First-principles data

- BeAl2O4 (Pnma): DFT (r2SCAN) high-frequency dielectric constant ε_∞ (r2SCAN) 2.99
- CsAsO₃ (#14): DFT (r2SCAN) high-frequency dielectric constant ε_∞ (r2SCAN) 2.60
- Sc₄TaNb₃O₁₆ (#25): DFT (r2SCAN) high-frequency dielectric constant ε_∞ (r2SCAN) 5.09
- Li₈Mg₄Hg₃ZnP₈ (#81): DFT (r2SCAN) high-frequency dielectric constant ε_∞ (r2SCAN) 8.76
- Na₃NdCl₆ (#146): DFT (r2SCAN) high-frequency dielectric constant ε_∞ (r2SCAN) 2.61
- chalcopyrite CuBS₂: DFT (r2SCAN) high-frequency dielectric constant ε_∞ (r2SCAN) 7.81
- RbSc₂F₇ (#65): DFT (r2SCAN) high-frequency dielectric constant ε_∞ (r2SCAN) 2.34
- LiGaGeSe₄ (#82): DFT (r2SCAN) high-frequency dielectric constant ε_∞ (r2SCAN) 6.30
- AgCu₂AlGeS₅ (#9): DFT (r2SCAN) high-frequency dielectric constant ε_∞ (r2SCAN) 7.63
- Sb(BO₃)(TeO₃) (#4): DFT (r2SCAN) high-frequency dielectric constant ε_∞ (r2SCAN) 3.71
- Li₅MgZnAs₃ (#156): DFT (r2SCAN) high-frequency dielectric constant ε_∞ (r2SCAN) 8.23
- CuAu-ordered InGaP2 (P-4m2): DFT (r2SCAN) high-frequency dielectric constant ε_∞ (r2SCAN) 9.57